DFT results

With DFT (LDA), we obtain for the Al_{Ge} defect in SrCo3Ge2 (P6/mmm, No. 191) (sublattice concentration 1/12) (remark: doubtful: it includes the strain energy of another functional's geometry) a ΔE_sub of 0.34 eV.
With DFT (r2SCAN), we obtain for the neutral V_{Ca} defect in Ca3SiO5 (P6_3mc, No. 186) (calculated in a cell of 36 atoms) (remark: doubtful) a net μ_spin per cell of 2 μ_B.
Calculations on NdAuSb2 (P4/nmm, No. 129) with DFT (r2SCAN) yield a volume per atom of 25.6 A^3/atom.
Calculations on a 2D sheet of CdMn2Br6 (C2/m, No. 12) (layer count 1) with hybrid DFT (HSE06) yield a net spin moment of 1.11 Bohr magnetons per atom.
Calculations on S substituting for Se in Ba3InSe4Br (Fmmm) (1 in 16) with hybrid DFT (HSE06) yield a lattice parameter a of 12.37 angstrom, a b of 12.34 angstrom, a c-axis lattice parameter of 14.99 angstrom, an average nearest-neighbor distance at the doped site of 2.449 angstrom and a relative change in volume per atom of -0.535 %.
Calculations on Ta3NbV2C6 (P4mm, No. 99) with DFT (r2SCAN) yield a lattice parameter a of 3.104 angstrom and a c-axis lattice parameter of 13.11 angstrom.
With hybrid DFT (HSE06), we obtain for Y substituting for Ra in Ra2SrPtO6 (Fm-3m) (1 in 8) (remark: doubtful: the cells may be in different spin or electronic states, so their differences needn't come from the stated change) a D(E) averaged from about 0.4 eV below to about 0.4 eV above EF of 0.471 states/eV per atom.
Calculations on Pt2Au (P-3m1, No. 164) with hybrid DFT (HSE06) yield a D(E) averaged from about 0.2 eV below to about 0.2 eV above EF of 0.852 states/eV per atom and a Fermi velocity averaged over the Fermi surface of 5.591 10⁵ m/s.
Calculations on the neutral V_{Y} defect in YRuIrSi2 (I-4m2, No. 119) (calculated in a cell of 25 atoms) with HSE12s yield a D(E) averaged from about 0.4 eV below to about 0.4 eV above EF of 0.315 states/eV per atom.
With hybrid DFT (HSE06), we obtain for the (010) surface of GaAlNSb (Cc) (3.7 Å film) an ionization potential of 5.64 eV.
With DFT (PBEsol), we obtain for PdAu8 (I4/mmm, No. 139) a volume per atom of 16.7 A^3/atom.
With DFT (r2SCAN), we obtain for S substituting for O (4-fold site) in Ba2UCuO6 (I4/m) (1 in 18) a ΔE_sub of 2.76 eV.
With DFT (r2SCAN), we obtain for the neutral V_{Ge} defect (4-fold site) in Ba2Cu4SnGe3 (P-4m2, No. 115) (calculated in a cell of 30 atoms) an average displacement of first-nearest-neighbor atoms away from the defect site of 0.216 angstrom and a largest displacement of a host atom of 0.243 angstrom.
Calculations on the neutral Fe_{Ge} defect in HfFeGe (P4/nmm, No. 129) (calculated in a cell of 24 atoms) with DFT (r2SCAN) yield a D(E) averaged from about 0.4 eV below to about 0.4 eV above EF of 0.675 states/eV per atom, a spin polarization near EF of -34.26 %, a net μ_spin per cell of 19.16 μ_B and a highest spin magnetic moment among all atomic sites of 2.538 μ_B.
Calculations on the As_{Ni} defect (site 1 of 2) in CaNi4O8 (R-3m, No. 166) (sublattice concentration 1/8) with DFT (r2SCAN) yield a net μ_spin per cell of 4.997 μ_B and a highest spin magnetic moment among all atomic sites of 1.690 μ_B.
With DFT (PBEsol), we obtain for Pd5Ni4 (Immm, No. 71) a net spin moment of 0.52 Bohr magnetons per atom.